DFT results

According to HSE06 ΔSCF on r²SCAN geometries, a hydroxyl's O at an O vacancy holding two H (charge +2) in amorphous In-Ga-Zn-O (In:Ga:Zn = 5:1:3) (remark: a learned potential made the glass; some sites include a lasting rearrangement of the glass) has an O 1s XPS BE shift variability between sites (1 SD, n = 6) of 0.30 eV.
According to r²SCAN-D4/SMD//B3LYP-D4 with 12 explicit outer waters, the formation of [Hf(C2O4)3(H2O)2]²⁻ from [Hf(C2O4)2(OH)2(H2O)]²⁻ and C2H2O4 in aqueous solution with release of H2O (ligand, in any protonation state: oxalate) (remark: not checked against measurements, and ωB97M-V/SMD's mean absolute error on binding constants is 2.5 log units) has a log_10 K (25 °C) of 11.4.
At the RPBE//rev-vdW-DF2 level, MoCp2Cl2 adsorbed on Mo(110) precovered with 14.3 Zn per nm² (A = 1.75 nm²) (remark: the same calculation in rev-vdW-DF2 missed its lab check on clean surfaces) shows an adsorbate binding energy (negative = attractive) of -0.02 eV.
According to ωB97M-V/SMD//B3LYP-D4, the wet chemical oxidation of the Si-Si bond in silicon (cluster model SiH(SiH3)2-SiH3) by aqueous HO2⁻ (multistep oxidation pathway, [etchant] = 1 M, without additional explicit water) (remark: this method missed its lab check; no saddle was found, so a constrained structure stands in for it; with so few waters the separated reactants lie too high, so the etchant seems too reactive) has an electronic energy of transition state 1 (silicon–oxygen bond formation) referenced to the infinitely separated reactants of -28.6 kJ mol⁻¹.
According to PBE0-D3(BJ)/SMD//B3LYP-D4, the Si-O bond-breaking reaction between the SiON model cluster Si(OH)3-OSi(NH2)3 and water in aqueous solution (3 additional explicit water molecules, pure water, associative mechanism) (remark: this method missed its lab check; the change with temperature is unreliable) has a common logarithm of the transition-state theory (TST) rate per bond per second in pure water at 80 °C of 1.2 and a common logarithm of the transition-state theory (TST) rate per bond per second in pure water at 160 °C of 1.5.
At the r²SCAN+rVV10 level, the etch step HBr(g) → Br (held as an anion, near the surface but with no covalent bond to it) + H (on 1 O) (HBr splitting its H-Br bond, starting over Ta and O) on amorphous Ta2O5 with 4.7 OH per nm² (1.27 nm² cell) (remark: not checked against measurements; one patch of a glass that a learned potential made; the surface is metastable, as it has a lower form) shows an adsorption energy E_ads before reaction (negative = exothermic) of -0.44 eV and a reaction energy from separated reactants to product of -1.01 eV.
At the PBEsol (partly with r²SCAN force constants) + T-matrix and Boltzmann transport level, the point defect Cr(Ga) in zinc blende gallium arsenide (F-43m) (defect conc. 1E20/cm³, zero charge, 3 unpaired e⁻) (remark: the same calculation in r2SCAN missed its lab check; leaves out scattering by the defect's spin or reorientation; rough, as its electronic state depends on the k-points) shows a κL (300 K, boundary MFP 20 nm) of 4.85 W m-1 K-1, a κL (300 K, boundary MFP 100 nm) of 8.49 W m-1 K-1 and a κL (300 K, boundary MFP 1000 nm) of 11.7 W m-1 K-1.
According to r²SCAN-D4/SMD//B3LYP-D4, the cleavage of the Si–Si bond in the Si cluster model SiF3-SiH3 by aqueous NH2O⁻ (3 additional explicit water molecules, 1 M etchant, associative mechanism) (remark: this method missed its lab check) has an effective activation Gibbs energy at 25 °C (maximum rise above the lowest preceding minimum, reactants included) of 40.3 kJ mol⁻¹ and a log10 of the reaction rate per bond in 1/s from the Eyring equation at 25 °C with 1 M etchant of 5.7.